RPBE//rev-vdW-DF2 run on reaction CH2CHC* + O* → CHCHC* + OH* on the Pt(111) surface (remark: not checked against measurements) finished: energy of reaction with all species adsorbed separately = 0.41 eV
DFT-r2SCAN run on anatase TiO2 (I41/amd) with Ta on 3.12% of the Ti sites (9.1×10²⁰ cm⁻³), periodic array of neutral dopants, at the undoped r2SCAN lattice, no spin-orbit coupling (remark: the same calculation in HSE06 missed its lab check) finished: optical effective mass m*_opt from rigidly filling the undoped host's conduction band with as many electrons = 0.878 m_0, unscreened ħω_p (undoped host, rigid bands, same electron concentration) = 1.20 eV
DFT-r2SCAN run on tetragonal PTO (P4mm, No. 99), Rh atom occupying a Ti lattice site (RhTi) finished: Bader charge on Rh for defect charge state q = +2 = 1.94 e, Bader charge on Rh for defect charge state q = +1 = 1.83 e, Bader charge on Rh for defect charge state q = 0 = 1.64 e, Bader charge on Rh for defect charge state q = -1 = 1.42 e, Bader charge on Rh for defect charge state q = -2 = 1.11 e, Bader charge on Rh for defect charge state q = -3 = 0.77 e
DD-PBE0 on HSE06 geometries run on IGZO (P2/m, No. 10), Rh atom occupying a Ga lattice site (RhGa), Ga and Zn ordered in rows, charge 0, spin 1, about Cs symmetry, nucleus: Rh with 5 O at 2.01 to 2.05 Å, part of the defect and with the most spin finished: net unpaired spin inside the atomic Voronoi polyhedron = 1.477 electrons
rev-vdW-DF2 run on a 3-atom Bi cluster on hydroxylated monoclinic HfO2(-111), with 2.3 terminal OH and 2.3 bridging OH per nm², unreacted with the surface (remark: the same calculation in r2SCAN+rVV10 missed its lab check) finished: ΔE(upright or heaped − flat-lying) = -0.03 eV
DFT-r2SCAN run on wurtzite GaN (P63mc), As on N's site next to B on Ga's site, charge +2, C1 symmetry, local vibrational mode: the 6th highest of 8, in a phonon gap finished: fraction of the mode's kinetic energy on one N atom 1.55 Å from the defect B atom = 0.37, KE(defect B)/KE(mode) = 0.19, fraction of the mode's kinetic energy on one N atom 1.53 Å from the defect B atom = 0.19, fraction of the mode's kinetic energy on one N atom 1.54 Å from the defect B atom = 0.07
r²SCAN+rVV10 run on (101)-oriented alpha-cristobalite SiO2 with a silanol number of 4.9 OH/nm2 (all single silanols), reaction O-Si(OH)(OEt)2* + H2O → O-Si(OH)2(OEt)* + EtOH (co-reactant's ligand exchange; following O-H* + Si(OEt)4 → O-Si(OEt)3* + EtOH and then O-Si(OEt)3* + H2O → O-Si(OH)(OEt)2* + EtOH; the grafted Si is bonded to one O of the surface), 1.63 nm² cell finished: zero-point correction to the barrier height measured from the adsorbed reactants = -0.10 eV, ZPE(TS) − ZPE(separated reactants) = 0.02 eV, ΔE_ZPE for reactant adsorption before reaction = 0.12 eV, ΔZPVE from isolated reactants to isolated products = 0.05 eV
ωB97X-D3(BJ) run on reactant-side complex (gas-phase oxidative addition, Ru(CH2CHCH2)2 + CH4 → RuH(CH2CHCH2)2(CH3)), singlet finished: carbon–hydrogen distance for the bond that the reaction cleaves = 1.12 angstrom, Mayer bond order of the reaction's scissile C–H bond = 0.88, r_Ru–C (bond formed during the reaction) = 2.56 angstrom, Ru-C Mayer bond order (bond formed by the reaction) = 0.21, r_Ru–H (bond formed during the reaction) = 2.04 angstrom, Ru-H Mayer bond order (bond formed by the reaction) = 0.12
rev-vdW-DF2 run on the reaction AlH(CH3)2* → Al(CH3)2* + H* on Al/Co-terminated CoAl(110) precovered with 6.6 CH3 per nm², 0.91 nm² cell (remark: this method missed its lab check on clean surfaces' barriers) finished: saddle-point energy with respect to the gaseous reactant = -1.63 eV, difference in gas-referenced transition-state energy between the covered and clean surfaces (covered − clean) = 0.90 eV
DFT-HSE06 run on ferroelectric lithium tantalate, P atom occupying a Ta lattice site (PTa) (remark: the carriers may be the host's own; a charge may not be stable; the host's gap is unsure) finished: transition level (4+/2+) above Ev = 1.73 eV, transition level (4+/2+) below Ec = 3.70 eV
RPBE//rev-vdW-DF2 run on SiH2Cl on EtCp-precovered (1.9 nm⁻²) Co/Si-terminated CoSi(100), 1.56 nm² cell (remark: the same calculation in rev-vdW-DF2 missed its lab check on clean surfaces; the clean surface's cell may differ in width) finished: adsorption energy difference from the bare surface (positive if weaker) = 0.14 eV
DFT-PBEsol run on trinickel aluminide (Pm-3m, No. 221), vacancies created by randomly removing Al atoms, 12.0 per 100 lattice sites, or 48% of the Al sites, begun with parallel moments (remark: the lattice partly rebuilt itself on relaxing; a cell changed shape, which a film might not allow) finished: typical Al–Al nearest-neighbor distance = 3.33 angstrom, typical shortest Al–Ni distance for each Al atom = 2.41 angstrom, typical Ni–Ni nearest-neighbor distance = 2.39 angstrom
optB88-vdW on rev-vdW-DF2 geometries run on pristine (111) facet of Au, ordered monolayer of the carboxylic acid C11H5F17O2 (R-COOH → RCOO* + ½ H2, R = 1H,1H,2H,2H-perfluorodecyl) (remark: this kind of calculation missed its lab check; without the herringbone reconstruction) finished: coverage Γ of lowest E per molecule (tested at 2.29, 2.75 and 3.43) = 3.43 molecules/nm²
ωB97M-V//ωB97X-D3(BJ) run on gas-phase dissociative ionization e⁻ + W(CO)4(PMe3) → W(CO)4⁺ + PMe3 + 2 e⁻ (remark: not checked against measurements; far from the other functionals) finished: 0 K thermochemical threshold energy = 9.99 eV
transition-state theory on HSE06//r²SCAN+rVV10 with r²SCAN+rVV10's prefactor run on single Mn adatom on monolayer MoSe2 (remark: the same calculation in r2SCAN+rVV10 missed its lab check on barriers) finished: single-path hopping rate in the most favorable direction at 25 °C = 6.6e+09 s⁻¹, single-path hopping rate in the most favorable direction at 100 °C = 2.4e+10 s⁻¹, single-path hopping rate in the most favorable direction at 250 °C = 1e+11 s⁻¹
HSE06 on r²SCAN geometries run on amorphous ternary oxide containing gallium and zinc in a mole ratio of 2 to 1, O atom (bonded to 2 Ga and 1 Zn; 2.55 Å from the defect) at an O vacancy (charge +2; the missing O was bonded to 2 Ga and 1 Zn; nearest metals Ga at 2.1 Å, Zn at 2.1 Å, Ga at 2.5 Å, Zn at 2.8 Å and Ga at 3.1 Å) (remark: such values missed their lab check; a learned potential made the glass; includes a lasting rearrangement of the glass) finished: C_Q (e²qQ/h) of ¹⁷O = 6.48 MHz